Computed values

| crystal | symmetry | system | functional | remark | result | experimental value |
|---|---|---|---|---|---|---|
| Pt₃Cu | No. 123 | - | r2SCAN | - | near-Fermi-level density of states (DOS, window half-width ≈ 0.2 eV) 1.333 states/eV per atom; mean Fermi velocity ⟨v_F⟩ 3.481 10⁵ m/s | - |
| NiPt | - | (001) film, about 8 Å thick, with Ru for the outermost Ni | GAM | doubtful | near-Fermi-level density of states (DOS, window half-width ≈ 0.2 eV) 1.061 states/eV per atom | - |
| TaMn2S6 | C2/m | - | PBEsol+SOC | - | near-Fermi-level density of states (DOS, window half-width ≈ 0.2 eV) 0.412 states/eV per atom; highest spin moment of any atom 2.607 Bohr magnetons; maximum absolute local orbital moment 0.006 Bohr magnetons | - |
| La₄In₃ | No. 148 | (101̄0) surface, 8.4 Å film | HSEsol | - | near-Fermi-level density of states (DOS, window half-width ≈ 0.2 eV) 0.680 states/eV per atom | - |
| TiIrO₄ | No. 109 | (110) surface, 4.6 Å film | r2SCAN+rVV10 | - | near-Fermi-level density of states (DOS, window half-width ≈ 0.2 eV) 0.811 states/eV per atom | - |
| Mg3La3PdIn2 | P-62m | (10-10) surface, 6.6 Å film | PBEsol | doubtful | near-Fermi-level density of states (DOS, window half-width ≈ 0.2 eV) 1.403 states/eV per atom | - |
| Co₂Pd | No. 189 | (101̄0) surface, 3.9 Å film | PBEsol | - | near-Fermi-level density of states (DOS, window half-width ≈ 0.2 eV) 1.445 states/eV per atom; spin polarization ratio near the Fermi energy -73.18 %; highest spin moment of any atom 2.032 Bohr magnetons | - |
| Pd₂Au₃Sn₂ | No. 12 | (010) surface, 3.5 Å film | v2-sregTM | doubtful | near-Fermi-level density of states (DOS, window half-width ≈ 0.2 eV) 0.434 states/eV per atom | - |
| Ca₂N₂I | No. 15 | - | r2SCAN | - | near-Fermi-level density of states (DOS, window half-width ≈ 0.2 eV) 0.408 states/eV per atom | - |
| LaNi₄Si₂ | No. 140 | (101) surface, 12.8 Å film | LDA | - | near-Fermi-level density of states (DOS, window half-width ≈ 0.2 eV) 0.656 states/eV per atom | - |
| Sc4ZrAg5 | P4/mmm | (101) surface, 9.9 Å film | r2SCAN+SOC | - | near-Fermi-level density of states (DOS, window half-width ≈ 0.2 eV) 0.998 states/eV per atom | - |
| HfTa₄Si₃ | No. 140 | (101) surface, 6.8 Å film | r2SCAN | - | near-Fermi-level density of states (DOS, window half-width ≈ 0.2 eV) 0.591 states/eV per atom | - |
| NiGeP₃ | No. 9 | - | PBEsol | - | near-Fermi-level density of states (DOS, window half-width ≈ 0.2 eV) 0.304 states/eV per atom; VRH shear modulus G 62.50 GPa; E_VRH 159.1 GPa; polycrystalline Poisson's ratio ν (Hill average) 0.273; longitudinal sound speed in the polycrystalline material 6.492 km/s; v_t (polycrystal) 3.627 km/s | - |
| HfTi2C2 | R-3m | - | PBEsol | - | near-Fermi-level density of states (DOS, window half-width ≈ 0.2 eV) 0.536 states/eV per atom; VRH shear modulus G 68.73 GPa; E_VRH 180.2 GPa; C11 396.8 GPa; C12 78.48 GPa; C13 56.21 GPa | - |
| Hf4ZrC5 | I4/m | (001) surface, 9.2 Å film | PBEsol | - | near-Fermi-level density of states (DOS, window half-width ≈ 0.2 eV) 0.180 states/eV per atom | - |
| Ta₄Ir₅Zn | No. 123 | (101) surface, 11.4 Å film | r2SCAN | - | near-Fermi-level density of states (DOS, window half-width ≈ 0.2 eV) 0.676 states/eV per atom | - |
| BaPdNiZn | R3m | - | HSE06 | - | near-Fermi-level density of states (DOS, window half-width ≈ 0.2 eV) 0.372 states/eV per atom; mean Fermi velocity ⟨v_F⟩ 7.234 10⁵ m/s | - |
| Mg₂B | No. 164 | - | HSE06 | - | near-Fermi-level density of states (DOS, window half-width ≈ 0.2 eV) 0.236 states/eV per atom | - |
| VNiSi | Pnma | (100) surface, 5.9 Å film | HSE06 | - | near-Fermi-level density of states (DOS, window half-width ≈ 0.2 eV) 0.401 states/eV per atom | - |
| Ti₂FePt | No. 123 | (110) surface, 8.1 Å film | r2SCAN | - | near-Fermi-level density of states (DOS, window half-width ≈ 0.2 eV) 0.799 states/eV per atom | - |
| BaTiH₄ | No. 166 | - | PBEsol | - | near-Fermi-level density of states (DOS, window half-width ≈ 0.2 eV) 0.481 states/eV per atom | - |
| orthorhombic LuFeO₃ | No. 62 | (001) surface, 10.1 Å film | PBEsol | - | near-Fermi-level density of states (DOS, window half-width ≈ 0.2 eV) 0.441 states/eV per atom; spin polarization ratio near the Fermi energy -99.90 %; highest spin moment of any atom 3.486 Bohr magnetons | - |
| NdRh₂Ge₂ | No. 139 | - | r2SCAN | - | near-Fermi-level density of states (DOS, window half-width ≈ 0.2 eV) 0.798 states/eV per atom; spin polarization ratio near the Fermi energy 47.43 %; highest spin moment of any atom 2.846 Bohr magnetons | ordered moment = 3.02 μB (for Nd) |
| PuSbTe | No. 129 | (100) surface, 10.7 Å film | r2SCAN | - | near-Fermi-level density of states (DOS, window half-width ≈ 0.2 eV) 0.751 states/eV per atom; spin polarization ratio near the Fermi energy 60.63 %; highest spin moment of any atom 4.943 Bohr magnetons | - |